First-principles data

formula & space group & system & functional & remark & result \\
\hline
NaAlAsI & Fmmm & (110) slab, 5.9 Å thin film & DFT (PBE) & - & surface energy per unit area 0.2 J/m2 \\
Li$_{4}$Co$_{3}$OF$_{8}$ & Cm & - & PBE0 & - & theoretical width of the largest electronic gap close to E$_{F}$ 4.430 eV; theoretical ε(lowest unoccupied) − ε(highest occupied) 4.430 eV; highest spin moment of any atom 2.659 μ_B \\
ordered Ge$_{0.875}$Si$_{0.125}$ & Pmn2$_{1}$ & neutral $\mathrm{V_{Ge}}$ defect (site 6 of 7), supercell size: 32 atoms & DFT (PBEsol) & - & mean outward relaxation of the nearest neighbours around the defect -0.317 Å; largest host-atom relaxation distance 0.409 Å \\
ScCoSi & Pnma & (010) slab, 6.0 Å thin film & DFT (r2SCAN) & - & E$_{vac}$ − E$_{F}$ 4.1 eV \\
HfTi$_{2}$N$_{3}$ & P2/m & - & DFT (r2SCAN) & doubtful: it includes the strain energy of another functional's geometry & formation enthalpy -2.0 eV per atom \\
WMo3S8 & Pmm2 & neutral Mo vacancy (site 3 of 3), 24-atom cell & B3LYP & doubtful: the moment doesn't fit the electron count, so bands are partly filled on this k-mesh & theoretical ε(lowest unoccupied) − ε(highest occupied) 0.000 eV; total spin magnetic moment of the cell 1.5 μ_B; highest spin moment of any atom 0.183 μ_B \\
SrCaSn & Pnma & (010) slab, 7.7 Å thin film & DFT (PBEsol) & - & E$_{vac}$ − E$_{F}$ 3.4 eV \\
MnFe & P4/mmm & (110) slab, 3.4 Å thin film & DFT (PBE) & doubtful & theoretical energy band gap 0.0 eV \\
Ti5CN4 & Immm & (010) surface, 8.5 Å film & DFT (PBE) & - & mean distance to the closest neighbouring atom 2.045 Å; film thickness measured between the outermost atomic centers 6.548 Å; shortest interatomic distance 1.955 Å \\
InGaMgO4 & R3m & neutral Ga vacancy, 28-atom cell & DFT (PBEsol) & - & mean outward relaxation of the nearest neighbours around the defect 0.144 Å; largest host-atom relaxation distance 0.397 Å \\
ordered W$_{0.75}$Mo$_{0.25}$Se$_{0.75}$Te$_{1.25}$ & Pm & - & PBE+D3(BJ) & - & a 6.170 Å; length of lattice vector b 3.387 Å; c lattice constant 13.30 Å \\
tantalum pentoxide (Ta$_{2}$O$_{5}$) & Cmmm & $\mathrm{W_{Ta}}$ defect, 25% W substitution & DFT (PBEsol) & - & a 3.837 Å; length of lattice vector b 12.95 Å; c lattice constant 3.851 Å; average of the 6 shortest interatomic distances from the doping site 1.951 Å; lattice volume change on a per-atom basis -1.109 % \\
Al$_{3}$PAs$_{2}$ & P3m1 & (11$\bar{2}$0) slab, 8.0 Å thin film & HSEsol & - & E$_{vac}$ − E$_{CBM}$ 4.1 eV \\
B2 nickel monoaluminide & - & (110) slab, 4.1 Å thin film & DFT (PBE) & - & surface energy per unit area 1.6 J/m2 \\
ScGe$_{2}$SbS$_{5}$ & P3m1 & - & rev-vdW-DF2 & - & volume 21 Å³ per atom \\
ordered Hf$_{0.5}$Zr$_{0.5}$Sn$_{2}$S$_{4}$Se$_{2}$ & P1 & neutral $\mathrm{V_{Se}}$ defect (site 2 of 4), supercell size: 36 atoms & r2SCAN+D3(BJ) & - & mean outward relaxation of the nearest neighbours around the defect 0.064 Å; largest host-atom relaxation distance 0.132 Å \\